Computed values

At the DFT (PBEsol) level, zinc-blende BP (F-43m) (carriers: holes, per-atom: 0.1) shows a T$_c$ at a hole doping level of 0.1 per atom of 1.8 K, a superconducting T$_c$ from an anisotropic calculation at a hole concentration of 0.1 per atom of 1.7 K, an e-ph coupling parameter with 0.1 electrons removed per atom of 0.38 and an electron-phonon-coupling-weighted log-average phonon energy at a hole concentration of 0.1 per atom of 58.1 meV.

According to DFT (PBEsol), CoSb2-type rhodium diphosphide (carriers: holes, per-atom: 0.1) has a T$_c$ at a hole doping level of 0.1 per atom of 7.6 K, a superconducting T$_c$ from an anisotropic calculation at a hole concentration of 0.1 per atom of 8.3 K, an e-ph coupling parameter with 0.1 electrons removed per atom of 0.69 and an electron-phonon-coupling-weighted log-average phonon energy at a hole concentration of 0.1 per atom of 20.7 meV.

According to DFT (PBEsol), ScHS (P-6m2) (carriers: holes, per-atom: 0.1) has a T$_c$ at a hole doping level of 0.1 per atom of 13.5 K, a superconducting T$_c$ from an anisotropic calculation at a hole concentration of 0.1 per atom of 14.1 K, an e-ph coupling parameter with 0.1 electrons removed per atom of 0.72 and an electron-phonon-coupling-weighted log-average phonon energy at a hole concentration of 0.1 per atom of 33.2 meV.

According to DFT (PBEsol), beryllium silicon nitride (#115) (carriers: holes, per-atom: 0.1) has a T$_c$ at a hole doping level of 0.1 per atom of 22.4 K, a superconducting T$_c$ from an anisotropic calculation at a hole concentration of 0.1 per atom of 24.9 K, an e-ph coupling parameter with 0.1 electrons removed per atom of 0.74 and an electron-phonon-coupling-weighted log-average phonon energy at a hole concentration of 0.1 per atom of 50.7 meV.